Computed values

crystal & space group & case & functional & remark & result \\
\hline
AgHgGaBr4 & I-4 & - & r2SCAN+rVV10 shifted to the HSE06 gap & - & RI at 589 nm (polarization ⊥ c) 2.23; c-axis refractive index at 589 nm 2.51 \\
ScPdAgGa & F-43m & - & r²SCAN & - & Sc 3d PDOS at EF (states/eV/Sc atom) 0.84; Pd 4d PDOS at EF (states/eV/Pd atom) 0.24; Ag 4d PDOS at EF (states/eV/Ag atom) 0.090; Ga 4s PDOS at EF (states/eV/Ga atom) 0.035; Ga 4p PDOS at EF (states/eV/Ga atom) 0.53 \\
BaSr2TiO5 & Immm & - & r²SCAN & - & average QTAIM atomic volume of Ba 24.0 Å^3; average QTAIM atomic volume of Sr 16.7 Å^3; average QTAIM atomic volume of Ti 6.8 Å^3; average QTAIM atomic volume of O 14.4 Å^3 \\
ZrCrPt6 & P4/mmm & - & r²SCAN & metallic, and in good metals electrons carry most of the heat & B/G ratio 2.40; longitudinal acoustic velocity 4.57 km/s; transverse acoustic velocity 2.37 km/s; Debye-averaged speed of sound 2.65 km/s; characteristic Debye temperature Θ 316 K; minimum lattice thermal conductivity 0.83 W/(m·K) \\
Zr2Ga3Al3 & Pmmm & - & r²SCAN & - & stiffness matrix element C44 51.0 GPa; stiffness matrix element C55 55.6 GPa; stiffness matrix element C66 65.0 GPa \\
Zr2Co3Ge & P6_3/mmc & - & r²SCAN & - & DOS at the Fermi level 0.75 per eV per atom \\
SrCaBi & P4/nmm & - & r2SCAN+rVV10 & - & width of the hyperbolic frequency range 0.02 eV; mean interband ε″ (800–2500 nm) 4.9 \\
C27H24FeN2 & P1 & 57Fe Mössbauer spectrum & r2SCAN+rVV10 & - & Fe isomer shift relative to α-Fe 0.40 mm/s; nuclear quadrupole splitting of Fe 1.91 mm/s; iron electric field gradient (Vzz) 11.5 ×10²¹ V/m²; asymmetry parameter η of the Fe EFG tensor 0.02 \\